First-principles data

formula	space group	case	functional	remark	result
the gas-phase ion-pair formation e⁻ + SnF(NH2)3 → Sn(NH2)3⁺ + F⁻ + e⁻	-	-	B2GP-PLYP-D3(BJ)//ωB97X-D3(BJ)	not checked against measurements; a structure keeps a stray imaginary mode	reaction threshold energy from thermochemistry at 0 K 8.20 eV
AlSb	F-43m	O on Sb's site, charge -1, O relaxed off the site, no free-carrier scattering	r2SCAN + T-matrix and Boltzmann transport	this method missed its lab check on dopants that give free carriers; the defect's scattering is probably a little low; rough, as it's largely extrapolated to long waves	lattice part of the thermal conductivity at 300 K with 1 × 10²¹ defects per cm³ 2.99 W/(m·K)